{"compound": "D019 Ni₃Zr (101̄1)", "space_group": "P6₃/mmc", "system": "spin-paired calculation", "method": "r2SCAN", "surface energy per unit area [J/m^2]": 2.54}
{"compound": "RhSbAs", "space_group": "P2₁/c", "method": "Meep, on r²SCAN+rVV10 with the gap of HSE06", "wire-grid polarisation extinction ratio for 365 nm light [dB]": 48.2, "transmittance of the wire-grid polariser at a wavelength of 365 nm [%]": 59}
{"compound": "cubic BAs", "space_group": "F4̄3m", "method": "r²SCAN with the gap of HSE06, with independent particles", "thin-film extinction coefficient (k) at λ = 193 nm": 2.79, "film n at 193 nm": 4.91}
{"compound": "Al₂BeSe₄", "space_group": "I4̄", "method": "r²SCAN+rVV10", "shear modulus of elasticity [GPa]": 34, "elastic modulus [GPa]": 85}
{"compound": "LiZnInWN4", "space_group": "Pc", "method": "HSE06", "theoretical band gap [eV]": 3.45}
{"compound": "Cs4Te3SeS2", "space_group": "P-1", "method": "r²SCAN+rVV10", "B0 [GPa]": 14}
{"compound": "KSbTe₂", "space_group": "R3m", "system": "temperature: 300", "method": "Boltzmann equation in PET-MAD, on a structure that the potential relaxed and DFT didn't", "mean relative phonon linewidth at 300 K (BTE, machine-learning potential) [%]": 14.31}
{"compound": "TiUPa", "space_group": "P6̄m2", "method": "PBEsol", "E_f [eV atom⁻¹]": -0.02}